First-principles data

cation-codoped polar orthorhombic HfO2 containing Al (12.5% of cation sites) and Mo (6.25% of cation sites), no applied stress, one quasirandom Hf26Al4Mo2O64 supercell, single-domain homogeneous reversal, Pbcm-mediated, O crossing from one side of the cation planes to the other by PBEsol (remark: the same calculation in r2SCAN+rVV10 missed its lab check; real films switch at far lower fields) => intrinsic coercive field from the path's steepest slope (forward) 15.5 MV/cm, intrinsic coercive field from the path's steepest slope (backward) 16.3 MV/cm
Ti-doped polar orthorhombic Hf0.5Zr0.5O2 (Pca2₁) with Ti on 12.5% of cation sites, (111) film, 0% biaxial strain, Hf14Zr14Ti4O64 SQS cell, homogeneous polarization switching via Pbcm with O crossing the cation planes by LDA (remark: the same calculation in r2SCAN+rVV10 missed its lab check; real films switch at far lower fields) => intrinsic coercive field from the path's steepest slope (forward) 14.5 MV/cm, intrinsic coercive field from the path's steepest slope (backward) 15.4 MV/cm